First-principles data

Compound  Symmetry  Functional  Result
Cs2Pt3O8  C2/m, No. 12  r2SCAN meta-GGA  average self-force constant of Cs 40 N/m; average self-force constant of Pt 642 N/m; average self-force constant of O 218 N/m
Ba2Mn(PO4)2  P2_1/c, No. 14  r2SCAN+U  average self-force constant of Ba 94 N/m; average self-force constant of Mn 142 N/m; average self-force constant of P 996 N/m; average self-force constant of O 310 N/m
ordered Mg0.5Zn0.5SiO3  C2/c, No. 15  r2SCAN meta-GGA  average self-force constant of Mg 162 N/m; average self-force constant of Zn 197 N/m; average self-force constant of Si 744 N/m; average self-force constant of O 338 N/m
iron fluorosulfate (Fe(SO4)F)  C2/c, No. 15  r2SCAN+U  average self-force constant of Fe 273 N/m; average self-force constant of S 1208 N/m; average self-force constant of O 374 N/m; average self-force constant of F 127 N/m
potassium hydrogen cyanamide (CHKN2)  P2_12_12_1, No. 19  r2SCAN+rVV10  average self-force constant of K 41 N/m; average self-force constant of C 901 N/m; average self-force constant of N 565 N/m; average self-force constant of H 231 N/m
Ba3Cu2Sc2O5S2  I4/mmm, No. 139  r2SCAN meta-GGA  average self-force constant of Ba 105 N/m; average self-force constant of Cu 29 N/m; average self-force constant of Sc 275 N/m; average self-force constant of O 146 N/m; average self-force constant of S 86 N/m
CsIOF4  Pnma  r2SCAN meta-GGA  average self-force constant of Cs 27 N/m; average self-force constant of I 650 N/m; average self-force constant of O 278 N/m; average self-force constant of F 97 N/m
YScS3  Pnma, No. 62  r2SCAN meta-GGA  average self-force constant of Y 111 N/m; average self-force constant of Sc 146 N/m; average self-force constant of S 115 N/m
CuHg2GaS4  I-4  r2SCAN meta-GGA  average self-force constant of Cu 62 N/m; average self-force constant of Hg 65 N/m; average self-force constant of Ga 167 N/m; average self-force constant of S 135 N/m
ordered InAs0.25P0.75  Amm2, No. 38  r2SCAN+rVV10  average self-force constant of In 140 N/m; average self-force constant of As 167 N/m; average self-force constant of P 163 N/m
ordered Sr2CuW0.5Mo0.5O6  P4/m, No. 83  r2SCAN meta-GGA  average self-force constant of Sr 95 N/m; average self-force constant of Cu 191 N/m; average self-force constant of W 606 N/m; average self-force constant of Mo 531 N/m; average self-force constant of O 192 N/m
Cu2InAlTe4  I-42m  r2SCAN+rVV10  average self-force constant of Cu 67 N/m; average self-force constant of In 115 N/m; average self-force constant of Al 133 N/m; average self-force constant of Te 128 N/m
chalcopyrite CdSnP2  I-42d  r2SCAN+rVV10  average self-force constant of Cd 95 N/m; average self-force constant of Sn 186 N/m; average self-force constant of P 161 N/m
chalcopyrite Ga0.5Al0.5P  -  r2SCAN meta-GGA  average self-force constant of Ga 168 N/m; average self-force constant of Al 184 N/m; average self-force constant of P 202 N/m
Ag2MgSiTe4  I-42m  r2SCAN+rVV10  average self-force constant of Ag 56 N/m; average self-force constant of Mg 68 N/m; average self-force constant of Si 172 N/m; average self-force constant of Te 115 N/m
Co4MnS8  C2/m  r2SCAN meta-GGA  average self-force constant of Co 203 N/m; average self-force constant of Mn 122 N/m; average self-force constant of S 153 N/m
YSb3S6  P2_1/m, No. 11  r2SCAN+rVV10  average self-force constant of Y 125 N/m; average self-force constant of Sb 126 N/m; average self-force constant of S 106 N/m
Rb2CaH4  I4/mmm, No. 139  r2SCAN meta-GGA  average self-force constant of Rb 25 N/m; average self-force constant of Ca 105 N/m; average self-force constant of H 33 N/m
CaNbF7  P2_1/m, No. 11  r2SCAN meta-GGA  average self-force constant of Ca 84 N/m; average self-force constant of Nb 699 N/m; average self-force constant of F 147 N/m
tellurium disulfide (TeS2)  C2, No. 5  r2SCAN+rVV10  average self-force constant of Te 103 N/m; average self-force constant of S 119 N/m
Sr2CoReO6  R-3, No. 148  r2SCAN+U  average self-force constant of Sr 89 N/m; average self-force constant of Co 157 N/m; average self-force constant of Re 662 N/m; average self-force constant of O 168 N/m
hexagonal molybdenum disilicide  -  r2SCAN meta-GGA  average self-force constant of Mo 327 N/m; average self-force constant of Si 183 N/m
Zn2SnSiN4  I-4  r2SCAN meta-GGA  average self-force constant of Zn 154 N/m; average self-force constant of Sn 389 N/m; average self-force constant of Si 510 N/m; average self-force constant of N 310 N/m
CaTa2O6  P42/mnm  r2SCAN meta-GGA  average self-force constant of Ca 166 N/m; average self-force constant of Ta 455 N/m; average self-force constant of O 221 N/m
Ba2PtZrO6  Fm-3m  r2SCAN meta-GGA  average self-force constant of Ba 110 N/m; average self-force constant of Pt 633 N/m; average self-force constant of Zr 347 N/m; average self-force constant of O 191 N/m
Sc3RhO6  R-3, No. 148  r2SCAN meta-GGA  average self-force constant of Sc 251 N/m; average self-force constant of Rh 496 N/m; average self-force constant of O 209 N/m
NiZrTeO6  P-31c  r2SCAN+U  average self-force constant of Ni 105 N/m; average self-force constant of Zr 346 N/m; average self-force constant of Te 731 N/m; average self-force constant of O 226 N/m
CrB-type niobium monoboride  -  r2SCAN meta-GGA  average self-force constant of Nb 326 N/m; average self-force constant of B 202 N/m
ordered Sr0.2Ca0.8Se  C2/m, No. 12  r2SCAN+rVV10  average self-force constant of Sr 94 N/m; average self-force constant of Ca 77 N/m; average self-force constant of Se 84 N/m
Ag2GaSbS4  Pmn21  r2SCAN meta-GGA  average self-force constant of Ag 41 N/m; average self-force constant of Ga 173 N/m; average self-force constant of Sb 119 N/m; average self-force constant of S 118 N/m
Na3Al(HPO4)(PO4)(OH)  C2/m  r2SCAN meta-GGA  average self-force constant of Na 64 N/m; average self-force constant of Al 318 N/m; average self-force constant of H 249 N/m; average self-force constant of P 1049 N/m; average self-force constant of O 376 N/m
BaAg(CO3)2  C2/c, No. 15  r2SCAN meta-GGA  average self-force constant of Ag 123 N/m; average self-force constant of Ba 104 N/m; average self-force constant of C 817 N/m; average self-force constant of O 358 N/m